Ca4Bi2O (I4/mmm) / MACE-MPA-0 (machine-learned potential) / frequency of the lowest Γ-point optical mode (negative values denote imaginary frequencies): 58.82 1/cm
Nb2MnVPt4 (Cmmm) / HSE06 / theoretical energy gap: 0.00 eV